crystal & space group & case & functional & remark & result \\
\hline
intermetallic TiTaCoAl$_{5}$ & P4/mmm & - & DFT (r2SCAN) & not the ground state & DOS within ~0.2 eV of E$_{F}$ 0.484 states/eV per atom; spin polarization near the Fermi level -23.81 %; largest on-site spin moment 2.113 Bohr magnetons \\
PdCo8 & I4/mmm & +3% biaxial strain in the (001) plane & DFT (r2SCAN) & - & DOS within ~0.2 eV of E$_{F}$ 0.759 states/eV per atom; spin polarization near the Fermi level -63.40 %; largest on-site spin moment 2.005 Bohr magnetons; energy difference ΔE with respect to the unstrained lattice 11.31 meV/atom; direction-averaged in-plane stress σ$_{ip}$ (positive for tension) 4.917 GPa \\